orthorhombic ScNiSi (Pnma) / r²SCAN / ρ$_{calc}$: 4.95 g cm⁻³ / energy above the lowest-energy combination of other phases: -46 meV atom⁻¹ / E$_{coh}$: 5.35 eV/atom / electronic density of states at the Fermi level N(E$_{F}$): 0.43 per eV per atom
monoclinic YCu$_{2}$Te$_{3}$ (C2/m) / r²SCAN / ρ$_{calc}$: 6.01 g cm⁻³ / energy above the lowest-energy combination of other phases: 54 meV atom⁻¹ / E$_{coh}$: 3.82 eV/atom / electronic density of states at the Fermi level N(E$_{F}$): 0.45 per eV per atom
monoclinic NaCuO$_{2}$ (C2/m) / r²SCAN+U / ρ$_{calc}$: 4.34 g cm⁻³ / energy above the lowest-energy combination of other phases: -63 meV atom⁻¹
cubic Sr$_{4}$Se$_{3}$ (Pm$\bar{3}$m) / r²SCAN / ρ$_{calc}$: 3.98 g cm⁻³ / energy above the lowest-energy combination of other phases: 65 meV atom⁻¹ / E$_{coh}$: 4.08 eV/atom